PBEsol run on V5RhZn2 in P-4m2 finished: bulk modulus B0 = 197 GPa